Computed values

Crystal, Space group, System, Method, Remark, Result
InGaZnO4, P2/m, "Zn on In's site, with its cations ordered, in its lowest form at each charge", DD-r²SCAN, not checked against measurements, (+/0) thermodynamic transition level above the valence band edge 0.70 eV; pressure coefficient of the (+1/0) transition level relative to the valence band maximum -25 meV/GPa; linear pressure coefficient of E_CBM − ε(+1/0) 48 meV/GPa
amorphous ZrO2 film on amorphous SiO2, -, O atom (bonded to 2 Si at 1.57 Å with an angle of 173°; 6.1 Å into the amorphous SiO2 from the interface) in a stack, HSE06 ΔSCF, atoms' shifts narrowly missed their lab check; one small model of the interface; includes this model's interface dipole, O 1s chemical shift from the average binding energy in the bulk-like region of the amorphous ZrO2 1.76 eV
an O vacancy near the interface of HfO2 on Si(001), -, "1.1 Å into the amorphous HfO2 from interface 1, the upper (001) face of Si against HfO2, at a site bonded to 2 Hf + 1 Si", HSE06, one site in one model, "net spin moment of the cell at charge 0 0.00 μ_B; shortest interatomic distance across the vacant site, Si-Hf, for charge state q = 0 3.08 Å"
zinc-blende GeSi, -, "germanium monovacancy (V_Ge), ordered model, charge +2, no free-carrier scattering, 1e20 defects/cm³", r²SCAN + T-matrix and Boltzmann transport, "this method missed its lab check on dopants that give free carriers; the real, disordered material conducts heat much less well; a lower structure may have been missed; this charge state may not be the stable one; rough, as an atom is too loosely held to be harmonic; sensitive to a small gap between the defect's levels", kL (T = 200 K) 31.1 W/mK; kL (T = 400 K) 20.0 W/mK; kL (T = 600 K) 15.9 W/mK
elementary step CHC* → CH* + C* on Al3Sc(111) with mixed Al/Sc termination, -, -, harmonic transition-state theory on optB88-vdW//rev-vdW-DF2, the same calculation in rev-vdW-DF2 missed its lab check on barriers, lg(k_fwd/s⁻¹) at 200 °C 2.4; lg(k_fwd/s⁻¹) at 300 °C 4.3; lg(k_fwd/s⁻¹) at 400 °C 5.7
NiSi, Pnma, nickel–silicon divacancy, r2SCAN, this method missed its lab check on diffusion in compounds; a lower path may exist, "activation energy for migration along [001] 1.13 eV; activation enthalpy for diffusion parallel to c, ΔHf + ΔHm, at stoichiometry and 300 °C 3.51 eV"
near-surface diffusion of atomic H into the Al(111) slab, -, "2.0 H atoms/nm², from its most stable site on the surface to that up to 2.15 Å deep", r²SCAN+rVV10 on rescaled rev-vdW-DF2 geometries, -, overall energy barrier without zero-point correction 0.63 eV
the gas-phase ion-pair formation e⁻ + GaCl3(OH2) → GaCl2(OH2)⁺ + Cl⁻ + e⁻, -, -, B2GP-PLYP-D3(BJ)//ωB97X-D3(BJ), not checked against measurements, thermochemical threshold at 0 K 7.74 eV
amorphous oxide of In and Ga in the atomic ratio 1:5, -, "Ga atom (neighbours O at 1.80, 1.85 and 1.87 Å; nearest metal Ga at 2.90 Å; 1.66 Å from the defect) at an O vacancy (charge +1; the missing O was bonded to 3 Ga; nearest metals Ga at 1.7 Å, Ga at 1.9 Å, Ga at 2.2 Å, Ga at 3.4 Å and Ga at 3.5 Å)", HSE06 on r²SCAN geometries, a learned potential made the glass; this form is never the stable one in HSE06, s-orbital spin population in the atom's PAW sphere 0.051 electrons; p spin population ρp inside the atom's PAW sphere 0.073 electrons; d-orbital spin population in the atom's PAW sphere 0.016 electrons
an isolated pair of neutral Sb and W atoms, -, "lowest electronic state found, head-on collision, by centre-of-mass energy", scalar-relativistic Hartree-Fock, not checked against measurements, minimum interatomic separation R_min in a collision at 300 eV 0.998 Å; minimum interatomic separation R_min in a collision at 1000 eV 0.746 Å; minimum interatomic separation R_min in a collision at 3000 eV 0.549 Å
"Si(111), with one CH3 on each top Si atom", -, "etch step (*Si)3Si(CH3) + H2O(g) + H2O(g) → (*Si)2Si(CH3)(OH) + *SiH + H2O(g) (H2O breaking the Si-Si back bond, with a second H2O as the proton's relay), 1.15 nm² cell", rev-vdW-DF2//r²SCAN+rVV10, r2SCAN+rVV10 missed its lab check on barriers; a higher saddle may lie on the way; the saddle covers only a later part of the step, forward barrier from the adsorbed state 3.46 eV; ΔETS vs. isolated reactants 3.01 eV
reaction MoBr* → Mo* + Br* on Si-terminated tetragonal MoSi2(112) precovered with 7.3 Si per nm², -, 1.24 nm² cell, RPBE//rev-vdW-DF2, "the surface itself rearranges; the layer rearranges into a lower form than its reference; the search may have missed a lower arrangement of the layer; only an estimate, as no saddle converged", reverse activation barrier from the separately adsorbed products 0.39 eV
metathesis reaction InF3(g) + SiH3N(CH3)2(g) → In(N(CH3)2)F2(g) + SiH3F(g), -, -, PW6B95-D3(BJ) on a saddle from the learned potential OrbMol-v2, not checked against measurements; DFT didn't confirm this saddle, electronic energy of the singlet transition state relative to the separated reactants -96.6 kJ mol⁻¹
h-BN, P6_3/mmc, Cu substituting for B, HSE06, -, "r_min(Cu–N), charge state q = +1 1.84 Å; distance of the Cu atom from the lattice site, charge +1 1.12 Å; r_min(Cu–N), charge state q = 0 1.82 Å; distance of the Cu atom from the lattice site, charge 0 1.03 Å; r_min(Cu–N), charge state q = -1 1.82 Å; distance of the Cu atom from the lattice site, charge -1 1.09 Å"
gas-phase dissociative ionization e⁻ + GeMe3(SiH3) → GeMe3⁺ + SiH3 + 2 e⁻, -, -, r²SCAN-D4//ωB97X-D3(BJ), not checked against measurements, thermochemical threshold at 0 K 9.32 eV
amorphous oxide with a metal composition of In:Ga:Zn = 1:3:2, -, "O atom (bonded to 2 Ga and 1 Zn; 3.07 Å from the defect) at an O vacancy holding one H (charge -1; as H on metal; the missing O was bonded to 2 Ga and 1 Zn; nearest metals Zn at 1.9 Å, Ga at 2.0 Å, Ga at 2.7 Å, Ga at 3.2 Å and In at 3.4 Å)", HSE06 on r²SCAN geometries, "such values missed their lab check; a learned potential made the glass; metals trap two of the electrons, and in HSE06 such forms are almost never as stable as charge +1", C_Q(¹⁷O) 5.01 MHz